First-principles data

Formula	Space group	Functional	Result
AsGaRb	C2/m	r²SCAN+rVV10	mean Bader basin volume (Rb) 29.2 Å³; mean Bader basin volume (Ga) 20.5 Å³; mean Bader basin volume (As) 35.6 Å³
V2PtN	Cmcm	r2SCAN meta-GGA	mean Bader basin volume (V) 8.9 Å³; mean Bader basin volume (Pt) 18.9 Å³; mean Bader basin volume (N) 9.5 Å³
Cd2Hg	I4/mmm	r2SCAN meta-GGA	mean Bader basin volume (Hg) 25.9 Å³; mean Bader basin volume (Cd) 21.3 Å³
HfO6SrTe	P-31c	r2SCAN meta-GGA	mean Bader basin volume (Sr) 17.9 Å³; mean Bader basin volume (Hf) 10.2 Å³; mean Bader basin volume (Te) 8.5 Å³; mean Bader basin volume (O) 16.0 Å³
BiGeS5Sr2	Cmc21	r²SCAN+rVV10	mean Bader basin volume (Sr) 18.9 Å³; mean Bader basin volume (Bi) 22.6 Å³; mean Bader basin volume (Ge) 15.0 Å³; mean Bader basin volume (S) 29.2 Å³
Ca3PdPt6B2	R-3m	r2SCAN meta-GGA	mean Bader basin volume (Ca) 13.1 Å³; mean Bader basin volume (Pd) 20.6 Å³; mean Bader basin volume (Pt) 20.9 Å³; mean Bader basin volume (B) 6.3 Å³
AmCuRaS3	Cmcm	r2SCAN meta-GGA	mean Bader basin volume (Ra) 30.1 Å³; mean Bader basin volume (Cu) 13.5 Å³; mean Bader basin volume (Am) 19.8 Å³; mean Bader basin volume (S) 28.5 Å³
AlAu6Mn2	P42/mnm	r2SCAN meta-GGA	mean Bader basin volume (Mn) 10.8 Å³; mean Bader basin volume (Au) 20.4 Å³; mean Bader basin volume (Al) 6.0 Å³
ScAu3Al2	P63/mmc	r2SCAN meta-GGA	mean Bader basin volume (Sc) 11.4 Å³; mean Bader basin volume (Au) 25.9 Å³; mean Bader basin volume (Al) 8.2 Å³
As3Ni4SbY2	P-4m2	r2SCAN meta-GGA	mean Bader basin volume (Y) 15.4 Å³; mean Bader basin volume (Ni) 13.9 Å³; mean Bader basin volume (Sb) 21.3 Å³; mean Bader basin volume (As) 19.8 Å³
BaBiPt	P-6m2	r²SCAN+rVV10	mean Bader basin volume (Ba) 27.7 Å³; mean Bader basin volume (Pt) 31.7 Å³; mean Bader basin volume (Bi) 32.9 Å³
AuCa5Zn4	P4/mmm	r2SCAN meta-GGA	mean Bader basin volume (Ca) 15.1 Å³; mean Bader basin volume (Au) 34.9 Å³; mean Bader basin volume (Zn) 32.9 Å³